AuIn (Pnma), +2.4% uniaxial strain along [100] / HSE06 hybrid DFT / theoretical bandgap energy 0.0 eV [expt.: unstrained AuIn (phase not stated): band gap = 0 eV (a metal, no gap)]
BaCaCu4O6 (Pmm2) / r2SCAN meta-GGA / ΔHf -1.5 eV atom⁻¹
Zr3NbAl2C2 (P3m1), -1% biaxial strain in the (0001) plane / BEEF-vdW / atomic volume 16 Å^3/atom
Sr3Ge2O7 (I4/mmm), -1.5% uniaxial strain along [110] / rigid-ion Morse (force field) / atomic volume 12 Å^3/atom
FeCo2PtN (P4/mmm), -2% biaxial strain in the (001) plane / DFT (PBEsol) / magnetic moment per atom 1.2 μ_B/atom
Mn5Co (P-62m), +1.5% shear strain between [0001] and [11-20] / MEAM (force field) / strain energy per atom 0.269 meV/atom / shearing stress 0.481 GPa
WMoIr2Co4 (Amm2) / PBEsol+DMFT / largest paramagnetic-state d-shell local moment at long times 0.319 μ_B / largest instantaneous d-shell magnetic moment 1.763 μ_B / m*/m_band 1.465
Sr2AlNbO6 (P4/mmm), -1% uniaxial strain along [001] / SevenNet-l3i5+D3(BJ) (machine-learned potential) / atomic volume 12 Å^3/atom
Hf3ZrO8 (Cmmm) / r2SCAN meta-GGA / atomic volume 11 Å^3/atom
C3H6N8 (P-1), at 1 GPa / HSE06+D3(BJ) / effective mass of electrons 3.95 m_e
V4Pd5Pt3 (C2), +4.5% biaxial strain in the (001) plane, other dimensions held / DFT (PBEsol) / theoretical bandgap energy 0.0 eV
Li2CrBr4 (C2/m), +1.6% biaxial strain in the (010) plane / r2SCAN meta-GGA / effective mass of electrons 1.68 m_e
SrPdSb (P6_3/mmc) / r2SCAN+SOC / theoretical bandgap energy 0.0 eV
NbPt8 (I4/mmm) / DFT (PBEsol) / ΔHf -0.4 eV atom⁻¹
Ni3In4Sn (P4mm) / r2SCAN meta-GGA / atomic volume 18 Å^3/atom
Nb3Cr (P63/mmc) / HSE06 hybrid DFT / atomic volume 17 Å^3/atom
La2Co2PbGe3Si2 (Iba2) / r2SCAN meta-GGA / N(E) within ~0.4 eV of EF 0.363 states/eV per atom / configurational energy (C2 ordering taken as zero) -2.974 meV/atom
HfReIr2Co2Al2 (P-4m2) / MACE-MPA-0 (machine-learned potential) / arithmetic mean of the Voigt and Reuss shear moduli 73.77 GPa / VRH Young's modulus 199.4 GPa / elastic stiffness coefficient c11 300.2 GPa / elastic stiffness coefficient c12 145.6 GPa / elastic stiffness coefficient c13 211.3 GPa / elastic stiffness coefficient c33 300.9 GPa
Te2PtS6 (C2/m) / PET-MAD-S 1.6+D3(BJ) (machine-learned potential) / atomic volume 23 Å^3/atom
YHf3N4 (P6_3/mmc) / BEEF-vdW / N(E) within ~0.4 eV of EF 0.292 states/eV per atom
GeMgSe2 (Cmc21) / r2SCAN meta-GGA (remark: doubtful: it relaxed to a cell whose proportions differ from the given one's by over 8%) / atomic volume 25 Å^3/atom
CaRhCoP2 (I-4m2), +0.75% biaxial strain in the (100) plane / DFT (PBEsol) / N(E) within ~0.2 eV of EF 0.632 states/eV per atom / spin polarisation near the Fermi level 14.65 % / maximum site-projected spin moment 0.464 μ_B / strain energy per atom 1.222 meV/atom / direction-averaged in-plane stress σip (positive for tension) 1.904 GPa
AuAlS2 (I-42d) / r2SCAN meta-GGA / theoretical bandgap energy 1.3 eV
Na2BaBe2F8 (R-3m) / PET-MAD-S 1.6 (machine-learned potential) / ΔHf -3.6 eV atom⁻¹
Cs2CaMn2Te4 (C2/m) / DFT (PBEsol) (remark: doubtful) / mh* (harmonic average over directions) 0.543 m_e
CrPd5Cu2 (I4/mmm) / DFT (PBEsol) (remark: not the ground state) / atomic volume 14 Å^3/atom
Sc2Ti2BiSb (I4mm) / DFT (PBEsol) / N(E) within ~0.2 eV of EF 1.114 states/eV per atom
ScBi2Te4 (R-3m) / rVV10 / N(E) within ~0.2 eV of EF 0.698 states/eV per atom / elastic stiffness coefficient c11 56.11 GPa / elastic stiffness coefficient c12 17.43 GPa / elastic stiffness coefficient c13 28.53 GPa / elastic stiffness coefficient c33 54.60 GPa / elastic stiffness coefficient c44 3.80 GPa
NiAs-type BaO (P63/mmc), -1% biaxial strain in the (10-10) plane / DFT-LDA (remark: doubtful) / mh* (harmonic average over directions) 0.729 m_e
delta-Pd2Al3 (P-3m1), -1% uniaxial strain along [1-100] / r2SCAN meta-GGA / N(E) within ~0.2 eV of EF 0.212 states/eV per atom / strain energy per atom 0.935 meV/atom / uniaxial stress (tension positive) -1.884 GPa
Ti2V3Rh (R-3m) / SevenNet-0 (machine-learned potential) / arithmetic mean of the Voigt and Reuss shear moduli 32.20 GPa / VRH Young's modulus 90.51 GPa / elastic stiffness coefficient c11 190.2 GPa / elastic stiffness coefficient c12 130.1 GPa / elastic stiffness coefficient c13 137.7 GPa / elastic stiffness coefficient c33 267.2 GPa
TiMo2TaSi4 (Pmm2) / LAK (remark: doubtful) / N(E) within ~0.2 eV of EF 0.388 states/eV per atom